formula	functional	remark	thermochemical threshold at 0 K [eV]
gas-phase dissociative electron attachment e⁻ + Zr(MeCp)2Me(OMe) → Zr(MeCp)2(OMe)⁻ + CH3	ωB97M-V//ωB97X-D3(BJ)	not checked against measurements	2.47
the gas-phase dissociative electron attachment e⁻ + SiMe2(nBu) → SiMe2⁻ + nBu	ωB97M-V//ωB97X-D3(BJ)	not checked against measurements	2.10